DFT results

r2SCAN-D4/SMD//B3LYP-D4 with no outer waters and a literature proton hydration energy predicts that the H⁺-consuming complexation of aqueous [Hf(OH)4(H2O)2] by HSO4⁻ yielding [Hf(SO4)(OH)2(H2O)3] and H2O (ligand, in any protonation state: sulfate) (remark: not checked against measurements, and ωB97M-V/SMD's mean absolute error on binding constants is 8.1 log units) has a base-10 logarithm of the equilibrium constant at 25 °C of 10.7.

ωB97M-V/SMD//B3LYP-D4 with no outer waters gives the aqueous equilibrium [Hf(OH)4(H2O)2] + C6H6O2 ⇌ [Hf(C6H4O2)(OH)2(H2O)2] + 2 H2O (ligand, in any protonation state: catecholate) (remark: not checked against measurements, and ωB97M-V/SMD's mean absolute error on binding constants is 8.1 log units) a base-10 logarithm of the equilibrium constant at 25 °C of 5.6 and a standard free energy of reaction (ΔG°_r, 25 °C) of -32.2 kJ mol⁻¹.

ωB97M-V/SMD//B3LYP-D4 with no outer waters gives the aqueous equilibrium [SiO2F2]²⁻ + HF + H2O ⇌ [SiF3(OH)3]²⁻ (remark: not checked against measurements, and ωB97M-V/SMD's mean absolute error on binding constants is 8.1 log units) a base-10 logarithm of the equilibrium constant at 25 °C of 11.5 and a standard free energy of reaction (ΔG°_r, 25 °C) of -65.5 kJ mol⁻¹.

ωB97M-V/SMD//B3LYP-D4 with no outer waters predicts that [CrOF4(H2O)](aq) + HF(aq) = [CrF5(OH)](aq) + H2O (remark: not checked against measurements, and ωB97M-V/SMD's mean absolute error on binding constants is 8.1 log units) has a base-10 logarithm of the equilibrium constant at 25 °C of -39.8 and a standard free energy of reaction (ΔG°_r, 25 °C) of 227.3 kJ mol⁻¹.

ωB97M-V/SMD//B3LYP-D4 with no outer waters predicts that the aqueous equilibrium [Ti(OH)4(H2O)2] + CH2O2 ⇌ [TiO(CHO2)(OH)(H2O)3] + H2O (ligand, in any protonation state: formate) (remark: not checked against measurements, and ωB97M-V/SMD's mean absolute error on binding constants is 8.1 log units) has a base-10 logarithm of the equilibrium constant at 25 °C of 3.2 and a standard free energy of reaction (ΔG°_r, 25 °C) of -18.5 kJ mol⁻¹.

ωB97M-V/C-PCM//B3LYP-D4 with no outer waters predicts that the aqueous equilibrium [VF5(OH)]⁻ + HF ⇌ [VF6]⁻ + H2O (remark: not checked against measurements, and ωB97M-V/SMD's mean absolute error on binding constants is 8.1 log units) has a base-10 logarithm of the equilibrium constant at 25 °C of 3.7.

PBE0-D3(BJ)/SMD//B3LYP-D4 with 12 explicit outer waters gives [Hf(HO2)(O2)(OH)3(H2O)]2- + H2O2 = [Hf(HO2)2(O2)(OH)2]2- + 2 H2O (aqueous) (ligand, in any protonation state: peroxide) (remark: not checked against measurements, and ωB97M-V/SMD's mean absolute error on binding constants is 1.8 log units) a base-10 logarithm of the equilibrium constant at 25 °C of 3.9.

PBE0-D3(BJ)/SMD//B3LYP-D4 with no outer waters predicts that [Sb(OH)6]⁻ + HF = [SbF(OH)5]⁻ + H2O (aqueous) (remark: not checked against measurements, and ωB97M-V/SMD's mean absolute error on binding constants is 8.1 log units) has a base-10 logarithm of the equilibrium constant at 25 °C of 8.3.

r2SCAN-D4/SMD//B3LYP-D4 with 12 explicit outer waters predicts that [MoO2(OH)2(H2O)](aq) + C6H5NO2(aq) = [MoO2(C6H4NO2)(OH)(H2O)](aq) + H2O (ligand, in any protonation state: picolinate) (remark: not checked against measurements, and ωB97M-V/SMD's mean absolute error on binding constants is 1.8 log units; a structure keeps a stray imaginary mode) has a base-10 logarithm of the equilibrium constant at 25 °C of 4.7.

PBE0-D3(BJ)/SMD//B3LYP-D4 with 12 explicit outer waters predicts that [MoO(O2)2(OH)(H2O)]⁻ + H2O2 = [MoO(HO2)(O2)2(H2O)]⁻ + H2O (aqueous) (ligand, in any protonation state: peroxide) (remark: not checked against measurements, and ωB97M-V/SMD's mean absolute error on binding constants is 1.8 log units) has a base-10 logarithm of the equilibrium constant at 25 °C of 2.1.

ωB97M-V/C-PCM//B3LYP-D4 with no outer waters and a literature proton hydration energy gives the ligand exchange [CrO2(OH)2] + Cl⁻ + H⁺ ⇌ [CrO2Cl(OH)] + H2O in water (remark: not checked against measurements, and ωB97M-V/SMD's mean absolute error on binding constants is 8.1 log units) a base-10 logarithm of the equilibrium constant at 25 °C of -2.5.

PBE0-D3(BJ)/SMD//B3LYP-D4 with no outer waters gives the aqueous equilibrium [WO2F3(OH)]²⁻ + HF ⇌ [WO2F4]²⁻ + H2O (remark: not checked against measurements, and ωB97M-V/SMD's mean absolute error on binding constants is 8.1 log units) a base-10 logarithm of the equilibrium constant at 25 °C of 7.8.

r2SCAN-D4/SMD//B3LYP-D4 with 12 explicit outer waters gives the aqueous equilibrium [Hf(OH)6]²⁻ + C4H6O6 ⇌ [Hf(C4H3O6)(OH)3(H2O)]²⁻ + 2 H2O (ligand, in any protonation state: L-tartrate) (remark: not checked against measurements, and ωB97M-V/SMD's mean absolute error on binding constants is 1.8 log units; a structure keeps a stray imaginary mode) a base-10 logarithm of the equilibrium constant at 25 °C of 15.5.

ωB97M-V/SMD//B3LYP-D4 with 12 explicit outer waters predicts that the aqueous equilibrium [Sb(OH)3] + HF ⇌ [SbF(OH)2(H2O)] (remark: not checked against measurements, and ωB97M-V/SMD's mean absolute error on binding constants is 1.8 log units) has a base-10 logarithm of the equilibrium constant at 25 °C of 4.0 and a standard free energy of reaction (ΔG°_r, 25 °C) of -22.8 kJ mol⁻¹.

DLPNO-CCSD(T)/CBS//B3LYP-D4 plus ωB97M-V/SMD solvation with no outer waters predicts that [Zr(OH)4(H2O)2](aq) + NH2OH(aq) = [Zr(NH2O)(OH)3(H2O)2](aq) + H2O (ligand, in any protonation state: hydroxylamine) (remark: not checked against measurements, and ωB97M-V/SMD's mean absolute error on binding constants is 8.1 log units) has a base-10 logarithm of the equilibrium constant at 25 °C of 1.8.

ωB97M-V/SMD//B3LYP-D4 with 12 explicit outer waters plus a DLPNO-CCSD(T) correction found without them predicts that the aqueous equilibrium [Ge(OH)5]⁻ + C6H6O2 ⇌ [Ge(C6H4O2)(OH)3]⁻ + 2 H2O (ligand, in any protonation state: catecholate) (remark: not checked against measurements, and ωB97M-V/SMD's mean absolute error on binding constants is 1.8 log units) has a base-10 logarithm of the equilibrium constant at 25 °C of 7.0.

ωB97M-V/SMD//B3LYP-D4 with 12 explicit outer waters predicts that ligand substitution in aqueous medium ([Ti(OH)4(H2O)2] + C5H2F6O2 ⇄ [Ti(C5HF6O2)(OH)3(H2O)] + 2 H2O) (ligand, in any protonation state: hexafluoroacetylacetonate) (remark: not checked against measurements, and ωB97M-V/SMD's mean absolute error on binding constants is 1.8 log units) has a base-10 logarithm of the equilibrium constant at 25 °C of 14.3 and a standard free energy of reaction (ΔG°_r, 25 °C) of -81.4 kJ mol⁻¹.

ωB97M-V/C-PCM//B3LYP-D4 with no outer waters and a literature proton hydration energy gives the equilibrium in water between reactants [VO2Cl(OH)]⁻ + Cl⁻ + H⁺ and products [VO2Cl2]⁻ + H2O (remark: not checked against measurements, and ωB97M-V/SMD's mean absolute error on binding constants is 8.1 log units) a base-10 logarithm of the equilibrium constant at 25 °C of 1.1.

LC-ωPBE-D3(BJ)/SMD//B3LYP-D4 with no outer waters predicts that [MoO2(H2PO4)(OH)(H2O)2](aq) + H3PO4(aq) = [MoO2(H2PO4)2(H2O)2](aq) + H2O (ligand, in any protonation state: phosphate) (remark: not checked against measurements, and ωB97M-V/SMD's mean absolute error on binding constants is 8.1 log units) has a base-10 logarithm of the equilibrium constant at 25 °C of 2.4.

r2SCAN-D4/SMD//B3LYP-D4 with 12 explicit outer waters predicts that [WO3(OH)]⁻ + H4SiO4 = [WO3(H3SiO4)]⁻ + H2O (aqueous) (ligand, in any protonation state: silicate) (remark: not checked against measurements, and ωB97M-V/SMD's mean absolute error on binding constants is 1.8 log units) has a base-10 logarithm of the equilibrium constant at 25 °C of 1.5.

ωB97M-V/SMD//B3LYP-D4 with 12 explicit outer waters plus a DLPNO-CCSD(T) correction found without them predicts that the aqueous ligand exchange reaction [SnF3(OH)3]²⁻ + HF → [SnF4(OH)2]²⁻ + H2O (remark: not checked against measurements, and ωB97M-V/SMD's mean absolute error on binding constants is 1.8 log units) has a base-10 logarithm of the equilibrium constant at 25 °C of 5.5.

PBE0-D3(BJ)/SMD//B3LYP-D4 with 12 explicit outer waters gives [TaO(OH)3(H2O)2](aq) + NH3(aq) = [TaO(NH3)(OH)3(H2O)](aq) + H2O (remark: not checked against measurements, and ωB97M-V/SMD's mean absolute error on binding constants is 1.8 log units) a base-10 logarithm of the equilibrium constant at 25 °C of 4.2.

r2SCAN-D4/SMD//B3LYP-D4 with no outer waters predicts that the aqueous equilibrium [Zr(C3H2O4)(OH)2(H2O)3] + C3H4O4 ⇌ [Zr(C3H2O4)2(H2O)4] + H2O (ligand, in any protonation state: malonate) (remark: not checked against measurements, and ωB97M-V/SMD's mean absolute error on binding constants is 8.1 log units) has a base-10 logarithm of the equilibrium constant at 25 °C of 5.0.

PBE0-D3(BJ)/SMD//B3LYP-D4 with no outer waters predicts that [Sb(OH)3](aq) + C6H6O2(aq) = [Sb(C6H4O2)(OH)(H2O)](aq) + H2O (ligand, in any protonation state: catecholate) (remark: not checked against measurements, and ωB97M-V/SMD's mean absolute error on binding constants is 8.1 log units) has a base-10 logarithm of the equilibrium constant at 25 °C of 1.4.